compound & system & functional & remark & quadrupole coupling C_Q of ¹⁷O [MHz] & field-gradient asymmetry η \\
\hline
InGaZnO4 quenched into the amorphous state at 270 K ps⁻¹ & O atom (bonded to 1 In and 2 Ga; 2.72 Å from the defect) at interstitial H (charge -1; as H on metal; nearest metals Ga at 1.6 Å, Zn at 3.0 Å, In at 3.0 Å, Zn at 3.1 Å and Ga at 3.2 Å) & r2SCAN meta-GGA & such values missed their lab check; a learned potential made the glass; usually not the lowest form at this charge; includes a lasting rearrangement of the glass & 5.00 & 0.29 \\